Simulation summary

* ZnGaAlTiN$_{4}$ in #7, partner: Ag(001): r2SCAN+rVV10 work of adhesion to Ag(001) by r2SCAN+rVV10 1.12 J/m², wetting ratio with Ag(001) by r2SCAN+rVV10 0.44
* β-Zn2V2O7 in C2/m, partner: Ag(001): r2SCAN+rVV10 work of adhesion to Ag(001) by r2SCAN+rVV10 0.73 J/m², wetting ratio with Ag(001) by r2SCAN+rVV10 0.29, energy of the interface with Ag(001) by r2SCAN+rVV10 1.22 J/m²
* Zn$_{2}$SiO$_{4}$ (zinc silicate) in #227, partner: Ag(001): r2SCAN+rVV10 work of adhesion to Ag(001) by r2SCAN+rVV10 0.95 J/m², wetting ratio with Ag(001) by r2SCAN+rVV10 0.37, energy of the interface with Ag(001) by r2SCAN+rVV10 1.57 J/m²
* TeO3 in R-3c, partner: Ag(001): r2SCAN+rVV10 work of adhesion to Ag(001) by r2SCAN+rVV10 1.79 J/m², wetting ratio with Ag(001) by r2SCAN+rVV10 0.70, energy of the interface with Ag(001) by r2SCAN+rVV10 1.11 J/m²
* GaAl3P4 in P-43m: r2SCAN+rVV10 work of adhesion to Ag(001) by r2SCAN+rVV10 1.27 J/m², wetting ratio with Ag(001) by r2SCAN+rVV10 0.50
* Li4TeO5 in I4/m, partner: Ag(001): r2SCAN+rVV10 work of adhesion to Ag(001) by r2SCAN+rVV10 0.49 J/m², wetting ratio with Ag(001) by r2SCAN+rVV10 0.19, energy of the interface with Ag(001) by r2SCAN+rVV10 1.50 J/m²
* YBiHf$_{2}$O$_{8}$ in #2, partner: Ag(001): r2SCAN+rVV10 work of adhesion to Ag(001) by r2SCAN+rVV10 1.75 J/m²